First-principles data

## V5Pd7 (C2/m), (100) surface, 12.2 Å film
r²SCAN results
work function: 4.41 eV

## GeIrMg (P4/nmm), (100) facet, 12.2 Å film
BLYP results
remark: doubtful: the k-mesh, or the interpolation on it, may be too coarse
work function: 3.65 eV

## V3Mo3Si2 (R32), (10-10) surface, 3.9 Å film
r²SCAN results
work function: 4.16 eV

## Ag3Au4Sn2 (C2/m), (100) facet, 17.5 Å film
HSE results
work function: 4.36 eV

## MgHf4Zr5 (P4/mmm), (101) surface, 9.3 Å film
DFT-LDA results
work function: 3.05 eV

## Ni4Pd (I4/mmm), (101) facet, 10.1 Å film
GGA-PBEsol results
work function: 4.74 eV

## CuMg4Ni (P4/mcc), (101) facet, 4.0 Å film
r2SCAN+rVV10 results
work function: 3.53 eV

## Ca5Pd4Rh (P4/mmm), (110) facet, 9.9 Å film
HSE results
work function: 3.00 eV

## CaAgCuSi2, (100) film, about 8 Å thick, with Cd for the outermost Ag
HISS results
work function: 4.07 eV

## In5Ti2, film with its surfaces parallel to the (100) planes, about 10 Å thick, with Cd for the outermost In
HSE results
remark: doubtful
work function: 3.75 eV

## AuCu5Pt6 (Immm), (001) facet, 11.6 Å film
GGA-PBEsol results
work function: 5.39 eV

## MoNiRu, film with its surfaces parallel to the (010) planes, about 8 Å thick (on the ordered crystal's own axes), with Ir for the outermost Ni
r²SCAN results
work function: 5.09 eV

## AlZr4 (I4/m), (001) facet, 6.4 Å film
TM results
work function: 3.69 eV

## AsYZr (P4/nmm), (100) facet, 4.1 Å film
r²SCAN results
work function: 3.39 eV

## CuInSn (P4/nmm), (100) surface, 6.7 Å film
DFT-LDA results
work function: 4.50 eV

## Sc4TiSb5 (I4/mmm), (110) surface, 11.5 Å film
vdW-DF2 results
work function: 4.36 eV

## AmP (Fm-3m), (110) facet, 11.9 Å film
r²SCAN results
work function: 3.38 eV

## InMgPt (I4mm), (100) facet, 8.7 Å film
HSE results
work function: 3.85 eV

## Ga3RhSn2Y3, film with its surfaces parallel to the (10-10) planes, about 12 Å thick (on the ordered crystal's own axes), with Ge for the outermost Sn
HSE results
work function: 3.17 eV

## Hf5Zn (P4/mmm), (110) facet, 8.9 Å film
HSE03 results
work function: 4.03 eV

## IrK2O4 (C2/m), (001) facet, 17.4 Å film
r2SCAN+D3(BJ) results
work function: 3.16 eV

## Pt2Si3Y3 (Cmcm), (110) facet, 7.8 Å film
optPBE-vdW results
work function: 3.51 eV

## AuPt3 (Pmmm), (110) facet, 11.4 Å film
HSE results
work function: 5.73 eV

## CoInTi2 (C2/m), (100) facet, 18.5 Å film
HSE results
work function: 2.97 eV